{"compound": "BaSr2O3", "space_group": "#164", "system": "silver substituting for strontium", "method": "r²SCAN, against HSE06's band edges", "height of Ag's acceptor level above the valence-band top [eV]": 1.56}